Computed values

Q: What does HSE give for NbMo2Si6 (No. 21) (-1% (001) biaxial strain)?
A: The volume per atom is 13.4 Å^3/atom.

Task: estimate the r²SCAN result for Na2LiRhCl6 (R3).
Answer: volume per atom 23.6 Å^3/atom